Relaxed structures from a DFT study of an O vacancy near the interface of amorphous SiO2 on monolayer MoS2

They can include metastable forms and reference structures, such as a clean host or a free molecule. Learned potentials proposed many of the starting structures, and made any amorphous part.

A reaction's end (H9Mo16O85S32Si41, charge +1), relaxed in r2SCAN+rVV10:
183
Lattice="12.6898 0 0 0 10.9897 0 0 0 22.2049" pbc="T T T"
S 8.722 2.737 1.548
S 11.894 2.742 1.546
S 10.306 10.976 1.549
S 5.548 2.744 1.553
S 2.374 2.75 1.552
S 0.794 5.498 1.558
S 3.96 5.489 1.563
S 7.133 5.485 1.558
S 10.31 5.489 1.554
S 2.387 8.235 1.599
S 5.546 8.235 1.563
S 8.722 8.242 1.559
S 11.885 8.231 1.568
S 0.786 10.98 1.557
S 3.956 10.986 1.555
S 7.128 10.984 1.552
Mo 0.79 1.826 3.106
Mo 3.961 1.831 3.106
Mo 7.135 1.826 3.108
Mo 10.307 1.822 3.104
Mo 2.375 4.575 3.119
Mo 5.546 4.571 3.115
Mo 8.725 4.566 3.108
Mo 11.895 4.576 3.104
Mo 0.783 7.319 3.126
Mo 3.968 7.312 3.128
Mo 7.142 7.319 3.111
Mo 10.301 7.318 3.116
Mo 2.374 10.08 3.124
Mo 5.544 10.075 3.113
Mo 8.714 10.065 3.108
Mo 11.89 10.066 3.115
S 11.896 2.75 4.644
S 0.782 0.003 4.676
S 3.959 0.013 4.666
S 2.375 2.739 4.668
S 5.549 2.739 4.668
S 8.725 2.736 4.667
S 0.781 5.485 4.678
S 3.964 5.48 4.68
S 7.14 5.484 4.666
S 10.304 5.481 4.662
S 2.376 8.241 4.681
S 5.558 8.235 4.663
S 8.716 8.235 4.672
S 11.884 8.236 4.679
S 7.131 10.988 4.668
S 10.292 10.976 4.651
H 4.85 8.898 6.797
O 11.114 1.341 7.142
H 11.672 6.647 7.094
O 4.586 9.579 7.427
H 10.773 0.516 7.504
O 10.951 3.948 7.675
H 10.246 8.379 7.708
O 10.991 6.634 7.777
O 9.717 9.192 7.785
O 0.614 2.721 7.919
Si 11.671 2.548 8.044
O 7.192 9.86 8.03
Si 5.66 10.096 8.505
Si 10.818 5.253 8.629
O 5.307 0.655 8.824
Si 8.429 9.098 8.752
O 3.093 2.133 8.861
O 8.056 7.572 9.142
Si 1.537 2.337 9.202
O 9.336 5.29 9.278
O 5.482 3.173 9.422
Si 4.545 1.868 9.532
O 6.623 5.441 9.499
O 11.38 2.239 9.633
O 11.981 5.131 9.748
O 0.925 0.926 9.794
Si 8.054 6.124 9.814
O 5.557 9.283 9.905
Si 5.491 4.564 10.218
O 4.036 5.226 10.182
O 8.719 9.845 10.157
O 1.327 3.488 10.35
O 1.621 6.097 10.426
Si 12.137 1.076 10.47
O 11.199 10.745 10.464
Si 0.575 4.886 10.682
O 3.638 7.727 10.752
Si 3.108 6.248 11.013
Si 4.525 9 11.089
Si 9.694 10.699 11.074
O 9.128 1.246 11.153
O 4.368 1.692 11.151
O 3.485 10.233 11.273
O 8.099 6.055 11.443
O 5.738 4.39 11.855
O 12.426 1.509 12.011
O 10.57 6.022 11.985
Si 3.726 0.581 12.132
O 9.163 3.684 12.22
O 0.184 5.001 12.274
O 7.01 2.183 12.428
Si 8.663 2.158 12.393
Si 9.177 5.316 12.381
O 5.397 8.836 12.454
O 0.783 10.119 12.494
O 3.143 5.954 12.622
O 9.688 10.1 12.587
O 2.361 1.206 12.727
O 12.57 7.634 12.674
Si 0.824 0.708 12.898
Si 11.912 6.171 12.874
Si 6.164 3.397 13.004
O 4.787 0.24 13.324
Si 0.72 8.79 13.41
Si 5.733 9.923 13.613
O 7.273 10.385 13.626
O 2.239 8.241 13.651
O 9.071 1.36 13.754
H 4.795 2.797 13.793
Si 8.844 10.724 13.834
O 8.919 5.604 13.942
Si 2.817 6.763 13.986
O 6.818 4.038 14.311
O 0.389 0.884 14.435
O 11.454 6.075 14.431
O 0.065 9.258 14.832
O 1.659 6.003 14.864
O 4.182 6.872 14.865
O 2.872 3.799 15.041
O 5.386 9.252 15.033
Si 9.961 6.096 15.078
O 9.382 10.126 15.213
Si 4.113 2.869 15.318
O 9.347 7.514 15.546
Si 0.331 10.692 15.545
O 3.742 1.388 15.737
Si 6.839 3.782 15.928
Si 1.874 4.784 15.901
Si 4.796 7.99 15.863
O 5.25 3.531 16.218
O 1.791 10.641 16.24
O 7.651 2.437 16.308
O 10.01 5.049 16.308
Si 9.256 8.939 16.302
O 0.587 3.912 16.384
O 11.921 0.129 16.597
O 7.455 5 16.779
O 5.973 7.418 16.837
O 3.627 8.555 16.829
Si 2.75 0.761 16.89
O 7.855 9.18 17.111
O 2.635 5.276 17.242
O 10.512 8.953 17.292
O 9.69 1.172 17.4
O 1.913 1.967 17.543
Si 8.939 4.952 17.518
Si 8.436 2.118 17.721
Si 11.204 0.849 17.84
Si 0.68 3.012 17.766
Si 6.689 8.391 17.947
O 3.68 0.025 17.965
O 12.023 2.22 18.149
Si 3.857 9.414 18.192
O 8.997 3.536 18.287
O 9.261 6.156 18.507
O 5.451 9.272 18.565
H 6.996 0.669 18.699
O 7.424 1.519 18.82
Si 2.195 5.233 18.83
O 12.667 8.653 18.755
Si 11.128 9.155 18.775
O 1.114 4.013 18.958
O 11.162 10.768 19.064
O 1.509 6.618 19.216
O 7.434 7.765 19.231
O 2.71 8.942 19.22
Si 1.303 8.176 19.572
Si 8.914 7.229 19.676
O 10.103 8.344 19.745
O 3.485 5.023 19.773
H 3.809 4.14 19.962
O 8.848 6.56 21.13
O 0.926 8.448 21.106
H 8.053 6.111 21.433
H 1.601 8.357 21.793

A reaction's end (H9Mo16O85S32Si41, charge +1), relaxed in r2SCAN+rVV10:
183
Lattice="12.6898 0 0 0 10.9897 0 0 0 22.2049" pbc="T T T"
S 0.932 0.008 1.547
S 7.27 0.011 1.546
S 10.447 0.003 1.539
S 2.517 2.765 1.547
S 5.69 2.761 1.55
S 8.862 2.754 1.542
S 12.035 2.757 1.537
S 0.937 5.51 1.547
S 10.45 5.504 1.542
S 8.861 8.261 1.549
S 4.101 0.014 1.551
S 4.103 5.505 1.557
S 7.27 5.498 1.558
S 12.031 8.25 1.551
S 2.531 8.255 1.582
S 5.69 8.253 1.556
Mo 0.931 1.843 3.099
Mo 4.104 1.847 3.103
Mo 7.278 1.842 3.103
Mo 10.448 1.838 3.096
Mo 2.516 4.591 3.112
Mo 5.687 4.586 3.113
Mo 8.867 4.583 3.101
Mo 12.037 4.592 3.093
Mo 0.927 7.335 3.111
Mo 4.11 7.331 3.119
Mo 7.284 7.336 3.104
Mo 10.444 7.336 3.1
Mo 2.518 10.095 3.114
Mo 5.688 10.091 3.108
Mo 8.857 10.081 3.1
Mo 12.034 10.082 3.102
S 10.439 0 4.64
S 12.034 2.765 4.639
S 10.45 5.502 4.65
S 0.923 0.018 4.665
S 4.102 0.026 4.663
S 7.277 0.014 4.663
S 2.514 2.756 4.662
S 5.691 2.754 4.666
S 8.868 2.752 4.659
S 0.923 5.503 4.666
S 4.103 5.499 4.673
S 7.283 5.501 4.662
S 12.027 8.25 4.665
S 2.515 8.256 4.669
S 5.7 8.252 4.659
S 8.862 8.251 4.661
H 4.796 8.771 6.82
O 10.982 1.426 7.143
H 11.509 6.67 7.105
H 10.646 0.596 7.494
O 4.474 9.419 7.458
O 10.845 4.014 7.721
O 10.878 6.68 7.834
H 10.105 8.322 7.786
O 9.566 9.131 7.841
O 0.502 2.768 7.936
Si 11.558 2.606 8.066
O 7.059 9.827 8.064
Si 5.518 10.043 8.511
O 5.116 0.604 8.737
Si 10.714 5.304 8.695
Si 8.283 9.069 8.813
O 2.984 2.168 8.856
Si 1.43 2.356 9.207
O 7.869 7.557 9.235
O 9.249 5.334 9.373
Si 4.424 1.812 9.522
O 5.426 3.071 9.51
O 6.537 5.349 9.64
O 11.27 2.277 9.651
O 0.805 0.943 9.783
O 11.909 5.189 9.788
Si 7.933 6.113 9.922
O 5.427 9.311 9.955
O 8.591 9.845 10.2
O 3.951 5.066 10.288
O 1.225 3.491 10.376
Si 5.433 4.432 10.366
Si 12.017 1.095 10.468
O 1.58 6.086 10.492
O 11.068 10.775 10.457
Si 0.494 4.896 10.713
O 3.698 7.585 10.877
O 4.21 1.549 11.116
Si 3.071 6.142 11.08
Si 9.571 10.716 11.1
O 8.996 1.252 11.203
Si 4.473 8.939 11.173
O 3.346 10.086 11.404
O 8 6.086 11.549
O 12.327 1.515 12.009
O 5.636 4.259 11.992
O 10.475 5.953 12.047
Si 3.607 0.492 12.164
O 9.019 3.672 12.272
O 0.122 4.99 12.314
O 6.878 2.097 12.533
Si 8.513 2.148 12.459
Si 9.059 5.292 12.467
O 5.395 8.822 12.508
O 0.629 10.1 12.493
O 9.614 10.104 12.61
O 3.044 5.836 12.717
O 12.451 7.61 12.712
O 2.249 1.147 12.756
Si 0.695 0.687 12.9
Si 11.816 6.135 12.917
Si 5.969 3.248 13.208
O 4.706 0.213 13.339
Si 0.607 8.777 13.414
O 2.146 8.234 13.602
Si 5.69 9.932 13.656
O 7.225 10.387 13.712
O 9.014 1.361 13.803
H 2.903 4.273 13.809
Si 8.803 10.729 13.879
O 8.86 5.613 14.028
Si 2.76 6.807 14.005
O 0.241 0.869 14.432
O 6.89 3.953 14.367
O 11.412 6.026 14.486
O 2.939 3.871 14.714
O 4.137 6.911 14.848
O 1.632 6.009 14.899
O 0.03 9.24 14.869
Si 4.34 2.826 14.981
Si 9.923 6.074 15.149
O 5.313 9.284 15.082
O 9.377 10.115 15.241
O 3.619 1.535 15.593
O 9.357 7.508 15.623
Si 0.308 10.689 15.555
Si 1.906 4.742 15.841
Si 4.761 7.995 15.885
Si 6.794 3.763 15.985
O 1.819 10.679 16.13
O 5.177 3.545 16.181
O 0.684 3.796 16.287
Si 9.246 8.945 16.347
O 9.976 5.026 16.378
O 7.554 2.404 16.451
O 11.978 0.106 16.691
Si 2.777 0.81 16.78
O 5.947 7.419 16.838
O 7.415 4.978 16.853
O 3.575 8.503 16.861
O 2.802 5.076 17.123
O 7.832 9.18 17.136
O 10.493 8.991 17.35
O 9.719 1.229 17.382
O 1.921 1.909 17.59
Si 8.897 4.938 17.586
Si 0.722 2.985 17.747
O 3.759 0.046 17.793
Si 8.432 2.104 17.8
Si 11.208 0.876 17.873
Si 6.658 8.391 17.959
O 12.041 2.252 18.156
Si 3.834 9.455 18.158
O 8.972 3.531 18.371
O 9.23 6.16 18.557
O 5.414 9.271 18.567
Si 2.244 5.276 18.674
O 1.57 6.724 18.713
H 7.002 0.648 18.771
Si 11.078 9.201 18.844
O 1.143 4.082 18.86
O 12.616 8.705 18.89
O 7.54 1.422 18.954
O 11.112 10.819 19.116
O 2.652 9.084 19.199
O 7.387 7.761 19.251
Si 1.332 8.14 19.471
O 3.442 5.215 19.741
Si 8.869 7.244 19.71
O 10.037 8.382 19.79
H 3.721 4.383 20.127
O 1.115 7.959 21.049
O 8.81 6.586 21.17
H 8.043 6.084 21.462
H 1.854 8.013 21.668

A reaction's end (H9Mo16O85S32Si41, charge +1), relaxed in r2SCAN+rVV10:
183
Lattice="12.6898 0 0 0 10.9897 0 0 0 22.2049" pbc="T T T"
S 0.844 0.001 1.591
S 4.012 0.008 1.597
S 7.181 0.005 1.591
S 8.772 2.747 1.583
S 11.948 2.75 1.578
S 2.43 2.758 1.592
S 5.599 2.754 1.594
S 0.849 5.504 1.589
S 4.013 5.5 1.601
S 7.181 5.495 1.597
S 10.362 5.498 1.583
S 2.443 8.248 1.627
S 5.599 8.247 1.601
S 11.942 8.244 1.593
S 8.771 8.258 1.593
S 10.358 10.986 1.582
Mo 0.843 1.837 3.142
Mo 7.189 1.837 3.147
Mo 10.36 1.833 3.137
Mo 8.777 4.577 3.14
Mo 11.948 4.585 3.134
Mo 7.195 7.33 3.147
Mo 10.355 7.331 3.141
Mo 8.768 10.076 3.146
Mo 11.945 10.075 3.145
Mo 4.014 1.84 3.15
Mo 2.428 4.584 3.156
Mo 5.598 4.581 3.155
Mo 0.838 7.328 3.154
Mo 4.02 7.324 3.164
Mo 2.428 10.088 3.161
Mo 5.599 10.085 3.154
S 0.833 0.012 4.709
S 4.013 0.018 4.711
S 7.188 0.01 4.707
S 2.424 2.75 4.707
S 5.603 2.75 4.71
S 8.78 2.748 4.7
S 11.945 2.76 4.679
S 0.832 5.496 4.709
S 4.014 5.492 4.718
S 7.195 5.495 4.703
S 10.36 5.495 4.687
S 2.425 8.248 4.714
S 5.611 8.245 4.703
S 8.773 8.244 4.703
S 11.938 8.244 4.706
S 10.353 10.986 4.684
H 4.788 8.78 6.849
H 11.444 6.659 7.009
O 10.823 1.462 7.215
H 10.787 0.538 7.48
O 4.467 9.338 7.569
O 10.81 4.026 7.725
O 10.873 6.691 7.786
H 10.083 8.258 7.775
O 9.553 9.075 7.832
O 0.459 2.747 7.903
O 7.062 9.831 8.046
Si 11.515 2.619 8.084
Si 5.534 10.081 8.514
O 5.109 0.653 8.634
Si 10.72 5.334 8.674
O 2.971 2.203 8.786
Si 8.279 9.073 8.81
Si 1.417 2.385 9.167
O 7.824 7.583 9.297
O 9.275 5.393 9.395
Si 4.386 1.804 9.471
O 5.417 3.059 9.52
O 11.295 2.339 9.689
O 11.926 5.236 9.746
O 6.598 5.314 9.686
O 0.817 0.986 9.794
Si 7.968 6.143 9.975
O 5.487 9.513 10.032
O 3.97 5.154 10.126
O 8.609 9.877 10.17
O 1.256 3.554 10.304
Si 5.398 4.457 10.259
O 1.578 6.156 10.409
O 11.072 10.828 10.449
Si 12.033 1.141 10.492
O 3.713 7.689 10.579
Si 0.514 4.946 10.666
Si 3.089 6.268 10.894
O 4.148 1.542 11.055
Si 4.44 9.003 11.118
Si 9.57 10.76 11.074
O 8.965 1.288 11.156
O 3.277 10.103 11.373
O 8.007 6.076 11.602
O 12.334 1.537 12.034
O 10.5 5.98 12.035
Si 3.564 0.504 12.139
O 5.379 4.332 12.058
O 9.084 3.688 12.26
O 0.161 5.045 12.258
Si 8.48 2.198 12.397
O 6.835 2.302 12.357
H 4.638 4.935 12.383
Si 9.111 5.299 12.495
O 3.289 5.937 12.507
O 5.273 8.76 12.493
O 0.66 10.115 12.493
O 12.459 7.657 12.64
O 9.6 10.158 12.586
O 2.241 1.167 12.782
Si 0.69 0.697 12.931
Si 11.857 6.179 12.884
O 4.707 0.206 13.26
Si 5.93 3.218 13.328
Si 0.672 8.763 13.375
O 2.192 8.152 13.479
Si 5.626 9.89 13.617
O 7.171 10.324 13.616
O 8.851 1.377 13.755
Si 8.725 10.735 13.834
Si 2.828 6.725 13.89
O 8.942 5.595 14.061
O 6.94 4 14.343
O 0.199 0.831 14.454
O 11.478 6.099 14.457
O 1.706 5.885 14.706
O 4.18 6.861 14.771
O 3.041 3.737 14.897
O 0.148 9.189 14.86
Si 4.372 2.864 15.137
O 5.26 9.267 15.054
Si 10.009 6.119 15.157
O 9.29 10.144 15.21
Si 0.44 10.639 15.545
O 9.389 7.541 15.604
O 3.982 1.403 15.68
Si 2.019 4.677 15.752
Si 4.745 7.942 15.84
O 2.006 10.676 15.932
Si 6.922 3.795 15.984
O 5.333 3.576 16.26
O 0.741 3.82 16.279
Si 9.213 8.976 16.326
O 7.739 2.44 16.351
O 10.127 5.096 16.398
Si 2.934 0.744 16.729
O 5.962 7.367 16.754
O 3.562 8.406 16.84
O 12.225 10.973 16.798
O 7.572 4.994 16.853
O 2.776 5.255 17.06
O 7.791 9.168 17.116
O 9.935 1.245 17.209
O 10.447 9.067 17.336
O 2.047 1.882 17.437
Si 9.05 4.931 17.597
Si 8.634 2.08 17.673
Si 0.863 2.961 17.687
Si 11.364 0.853 17.848
O 3.739 10.913 17.845
Si 6.645 8.307 17.915
O 12.203 2.21 18.147
Si 3.811 9.328 18.164
O 9.14 3.489 18.314
H 7.328 0.493 18.591
Si 2.281 5.311 18.623
O 9.359 6.099 18.637
O 5.388 9.12 18.574
O 7.76 1.325 18.796
O 1.34 3.993 18.837
O 1.423 6.642 18.836
Si 11.051 9.231 18.832
O 12.572 8.696 18.873
O 11.114 10.847 19.115
O 7.409 7.641 19.164
O 2.627 8.957 19.196
Si 1.256 8.103 19.502
O 3.536 5.365 19.635
Si 8.893 7.224 19.708
H 4.074 4.582 19.771
O 10.002 8.417 19.774
O 1.011 8.059 21.088
O 8.789 6.643 21.199
H 8.033 6.112 21.466
H 1.761 8.043 21.696

A reaction's end (H9Mo16O85S32Si41, charge +1), relaxed in r2SCAN+rVV10:
183
Lattice="12.6898 0 0 0 10.9897 0 0 0 22.2049" pbc="T T T"
S 0.774 0.017 1.535
S 3.945 0.022 1.53
S 7.119 0.019 1.529
S 10.295 0.012 1.529
S 2.362 2.774 1.528
S 5.54 2.768 1.528
S 8.712 2.763 1.527
S 11.882 2.767 1.524
S 0.78 5.523 1.535
S 3.948 5.512 1.535
S 7.124 5.509 1.536
S 10.301 5.514 1.535
S 5.538 8.261 1.537
S 8.713 8.268 1.537
S 11.873 8.257 1.547
S 2.374 8.262 1.574
Mo 10.296 1.847 3.084
Mo 0.779 1.852 3.084
Mo 3.951 1.857 3.081
Mo 7.125 1.851 3.086
Mo 2.363 4.599 3.094
Mo 5.537 4.595 3.089
Mo 8.715 4.591 3.087
Mo 11.884 4.601 3.083
Mo 0.773 7.345 3.104
Mo 3.957 7.339 3.099
Mo 7.131 7.344 3.087
Mo 10.29 7.343 3.096
Mo 2.363 10.106 3.1
Mo 5.533 10.1 3.088
Mo 8.703 10.09 3.087
Mo 11.879 10.092 3.095
S 3.949 0.039 4.641
S 7.119 0.023 4.646
S 10.281 0.012 4.631
S 2.365 2.765 4.644
S 5.538 2.765 4.644
S 8.714 2.76 4.646
S 11.885 2.775 4.624
S 7.128 5.509 4.642
S 10.294 5.506 4.642
S 5.546 8.26 4.637
S 0.773 0.028 4.654
S 0.772 5.51 4.655
S 3.954 5.506 4.651
S 2.367 8.266 4.656
S 8.704 8.26 4.651
S 11.874 8.261 4.659
H 4.843 8.928 6.772
O 11.151 1.33 7.125
H 11.704 6.647 7.124
O 4.59 9.619 7.396
H 10.769 0.522 7.484
O 10.957 3.938 7.671
H 10.245 8.369 7.71
O 10.999 6.623 7.782
O 9.714 9.18 7.781
O 0.627 2.721 7.92
Si 11.684 2.541 8.037
O 7.191 9.851 8.028
Si 5.659 10.094 8.498
Si 10.822 5.24 8.631
O 5.321 0.649 8.85
Si 8.427 9.088 8.752
O 3.102 2.121 8.871
O 8.057 7.562 9.143
Si 1.544 2.325 9.205
O 9.339 5.281 9.277
O 5.488 3.168 9.441
O 6.628 5.432 9.512
Si 4.553 1.862 9.551
O 11.382 2.224 9.623
O 0.926 0.912 9.785
O 11.983 5.11 9.751
Si 8.06 6.116 9.82
O 5.534 9.247 9.875
Si 5.498 4.558 10.238
O 4.045 5.225 10.195
O 8.716 9.837 10.156
O 1.33 3.47 10.357
O 1.622 6.079 10.42
Si 12.138 1.061 10.462
O 11.197 10.733 10.457
Si 0.577 4.869 10.685
O 3.616 7.723 10.772
Si 3.103 6.237 11.021
Si 4.519 8.992 11.081
Si 9.693 10.691 11.072
O 9.125 1.237 11.152
O 4.372 1.693 11.169
O 3.494 10.236 11.266
O 8.11 6.051 11.449
O 5.744 4.387 11.876
O 12.427 1.495 12.002
O 10.578 6.013 11.987
Si 3.728 0.576 12.141
O 9.166 3.675 12.214
O 0.189 4.988 12.276
O 7.011 2.177 12.433
Si 8.663 2.15 12.393
Si 9.186 5.305 12.384
O 5.411 8.837 12.433
O 0.788 10.108 12.492
O 3.128 5.933 12.627
O 9.694 10.092 12.585
O 2.36 1.197 12.73
O 12.58 7.624 12.673
Si 0.822 0.698 12.894
Si 11.921 6.162 12.875
Si 6.167 3.388 13.023
O 4.785 0.226 13.334
Si 0.728 8.781 13.411
Si 5.742 9.912 13.604
O 7.278 10.385 13.616
O 2.246 8.23 13.653
O 9.078 1.353 13.752
H 4.795 2.806 13.822
Si 8.85 10.717 13.831
O 8.932 5.586 13.947
Si 2.813 6.747 13.991
O 6.838 4.014 14.33
O 0.381 0.876 14.429
O 11.464 6.07 14.432
O 0.075 9.251 14.833
O 1.653 5.999 14.873
O 4.186 6.849 14.858
O 5.408 9.222 15.016
O 2.892 3.823 15.114
Si 9.973 6.086 15.081
O 9.383 10.116 15.211
Si 4.124 2.876 15.365
O 9.352 7.503 15.543
Si 0.335 10.689 15.543
O 3.75 1.392 15.768
Si 4.806 7.969 15.849
Si 6.863 3.763 15.949
Si 1.865 4.806 15.942
O 5.277 3.525 16.249
O 1.794 10.648 16.238
O 7.67 2.415 16.332
O 10.037 5.042 16.312
Si 9.255 8.928 16.299
O 0.592 3.909 16.412
O 11.923 0.121 16.595
O 7.487 4.984 16.79
O 5.974 7.394 16.829
O 3.633 8.551 16.801
Si 2.751 0.757 16.911
O 7.851 9.164 17.101
O 2.578 5.36 17.286
O 10.508 8.945 17.292
O 9.697 1.137 17.439
Si 8.97 4.935 17.525
O 1.913 1.96 17.568
Si 8.454 2.103 17.748
Si 0.682 3.005 17.794
Si 11.22 0.826 17.855
Si 6.691 8.369 17.938
O 3.667 10.987 17.982
O 12.027 2.202 18.166
Si 3.855 9.384 18.179
O 9.039 3.519 18.293
O 9.287 6.139 18.517
O 5.447 9.241 18.559
H 6.943 0.721 18.722
O 12.668 8.578 18.726
Si 11.142 9.124 18.769
O 7.445 1.527 18.86
Si 2.186 5.23 18.875
O 1.095 4.016 18.983
O 11.21 10.734 19.069
O 7.443 7.743 19.219
O 2.714 8.874 19.195
O 1.491 6.569 19.413
O 3.57 4.9 19.633
Si 1.292 8.162 19.596
Si 8.923 7.216 19.674
O 10.111 8.33 19.748
H 3.589 4.854 20.592
O 8.845 6.556 21.133
O 0.9 8.587 21.093
H 8.056 6.082 21.413
H 1.562 8.521 21.795

A reaction's end (H9Mo16O85S32Si41, charge +1), relaxed in r2SCAN+rVV10:
183
Lattice="12.6898 0 0 0 10.9897 0 0 0 22.2049" pbc="T T T"
S 0.848 0.021 1.567
S 4.016 0.027 1.569
S 7.187 0.024 1.562
S 10.364 0.016 1.557
S 2.433 2.777 1.564
S 5.606 2.772 1.563
S 8.779 2.767 1.556
S 11.953 2.77 1.553
S 0.852 5.527 1.563
S 4.017 5.518 1.57
S 7.188 5.514 1.567
S 10.368 5.519 1.558
S 2.446 8.27 1.605
S 5.605 8.268 1.571
S 8.779 8.276 1.566
S 11.945 8.263 1.572
Mo 0.848 1.857 3.116
Mo 4.02 1.86 3.119
Mo 7.194 1.856 3.118
Mo 10.365 1.852 3.112
Mo 2.432 4.604 3.127
Mo 5.604 4.599 3.123
Mo 8.783 4.596 3.113
Mo 11.953 4.606 3.109
Mo 0.843 7.349 3.131
Mo 4.027 7.345 3.133
Mo 7.199 7.35 3.118
Mo 10.36 7.349 3.119
Mo 2.434 10.11 3.136
Mo 5.604 10.105 3.125
Mo 8.773 10.096 3.118
Mo 11.95 10.096 3.122
S 0.839 0.033 4.685
S 4.02 0.041 4.682
S 7.192 0.03 4.679
S 10.355 0.016 4.658
S 2.431 2.77 4.679
S 5.609 2.77 4.679
S 8.784 2.767 4.674
S 11.95 2.78 4.654
S 0.839 5.515 4.683
S 4.021 5.512 4.685
S 7.199 5.514 4.673
S 10.363 5.513 4.665
S 2.433 8.269 4.688
S 5.617 8.264 4.673
S 8.775 8.264 4.676
S 11.942 8.263 4.685
H 4.735 8.738 6.876
H 11.561 6.713 7.098
O 10.896 1.456 7.171
H 10.75 0.559 7.488
O 4.445 9.419 7.493
O 10.871 4.032 7.696
H 10.107 8.313 7.736
O 10.901 6.701 7.802
O 9.57 9.125 7.783
O 0.505 2.738 7.901
O 7.054 9.82 7.989
Si 11.56 2.616 8.059
Si 5.53 10.072 8.486
O 5.144 0.642 8.669
Si 10.749 5.324 8.664
Si 8.281 9.076 8.746
O 3.002 2.172 8.829
Si 1.444 2.352 9.175
O 7.87 7.564 9.184
O 9.282 5.356 9.349
Si 4.441 1.815 9.501
O 5.464 3.06 9.542
O 6.57 5.337 9.628
O 11.294 2.326 9.658
O 0.807 0.948 9.764
O 11.934 5.216 9.761
Si 7.953 6.126 9.873
O 5.494 9.409 9.963
O 8.583 9.861 10.127
O 3.984 5.058 10.246
O 1.242 3.5 10.323
Si 5.459 4.437 10.37
O 1.613 6.101 10.413
O 11.033 10.832 10.415
Si 12.026 1.121 10.46
Si 0.538 4.915 10.667
O 3.765 7.598 10.678
Si 3.111 6.179 10.998
Si 9.538 10.733 11.048
O 4.218 1.517 11.085
Si 4.496 8.94 11.116
O 8.887 1.244 11.189
O 3.343 10.057 11.37
O 8.044 6.099 11.509
O 12.337 1.502 12.005
O 5.695 4.303 12.008
O 10.515 5.96 12.04
Si 3.608 0.462 12.135
O 9.025 3.657 12.253
O 0.158 4.992 12.265
Si 9.114 5.274 12.367
Si 8.494 2.134 12.476
O 5.391 8.78 12.468
O 0.635 10.076 12.486
O 9.601 10.09 12.544
O 3.11 5.922 12.603
O 2.258 1.113 12.736
O 6.88 2.175 12.721
O 12.474 7.598 12.733
Si 0.705 0.666 12.893
Si 11.874 6.117 12.906
O 4.727 0.184 13.286
Si 5.878 3.311 13.272
Si 0.667 8.757 13.417
O 2.193 8.208 13.585
Si 5.688 9.895 13.616
O 7.229 10.359 13.668
O 9.046 1.327 13.783
Si 8.807 10.692 13.832
O 8.831 5.528 13.981
Si 2.779 6.738 13.953
H 7.711 4.788 14.269
O 0.237 0.843 14.421
O 6.886 4.153 14.495
O 11.388 5.963 14.453
O 1.631 5.977 14.833
O 4.157 6.851 14.81
O 2.958 3.821 14.936
O 0.094 9.212 14.875
O 5.322 9.24 15.039
Si 4.274 2.919 15.092
Si 9.929 6.037 15.135
O 9.395 10.063 15.181
Si 0.393 10.666 15.538
O 3.853 1.451 15.604
O 9.331 7.461 15.567
Si 1.955 4.74 15.834
Si 4.758 7.946 15.834
O 1.928 10.685 16.031
Si 6.786 3.778 16.173
O 5.21 3.56 16.291
O 0.681 3.863 16.348
O 9.937 4.975 16.341
Si 9.242 8.913 16.3
O 7.628 2.43 16.452
O 12.094 0.032 16.718
Si 2.884 0.791 16.732
O 5.964 7.368 16.77
O 3.589 8.463 16.823
O 7.446 4.98 17.011
O 7.825 9.152 17.072
O 2.716 5.289 17.155
O 9.835 1.224 17.297
O 10.481 8.943 17.307
O 2.009 1.919 17.478
Si 8.976 4.898 17.65
Si 0.807 2.98 17.738
Si 8.546 2.057 17.773
O 3.775 10.98 17.806
Si 11.306 0.847 17.852
Si 6.67 8.329 17.898
Si 3.848 9.394 18.132
O 12.145 2.202 18.165
O 9.077 3.471 18.386
O 5.431 9.186 18.541
O 9.381 6.1 18.607
H 7.06 0.612 18.686
Si 2.287 5.261 18.732
O 12.633 8.647 18.784
Si 11.103 9.169 18.789
O 7.666 1.325 18.9
O 1.244 4.01 18.906
O 1.53 6.622 19.12
O 7.447 7.673 19.148
O 11.131 10.783 19.082
O 2.674 9.004 19.171
Si 1.307 8.166 19.533
O 3.655 5.056 19.566
Si 8.919 7.223 19.694
O 10.07 8.372 19.765
H 3.619 4.967 20.521
O 0.982 8.36 21.094
O 8.799 6.616 21.171
H 8.006 6.153 21.457
H 1.693 8.339 21.747
